Calculated properties

compound & space group & case & functional & remark & top optical phonon [cm⁻¹] \\
\hline
Pd-Au-Cu-Sn compound Pd$_{4}$AuCuSn$_{2}$ & No. 47 & -4.5% biaxial strain parallel to (001) & PET-OMat-S (machine-learned potential) & without LO-TO splitting & 218 \\
Mg$_{2}$CdHg$_{3}$O$_{6}$ (magnesium cadmium mercury oxide) & No. 12 & - & MACE-MPA-0 (machine-learned potential) & without LO-TO splitting & 636 \\
Mn-Fe-Co-Ni compound Mn$_{2}$FeCo$_{4}$Ni$_{5}$ & No. 25 & - & MEAM (force field) & without LO-TO splitting & 298 \\
EuLiTeF & P4/nmm & - & SevenNet-l3i5 (machine-learned potential) & without LO-TO splitting & 331 \\